CdCl2, free-standing 2D crystal by HSE06 => calculated band gap 5.4 eV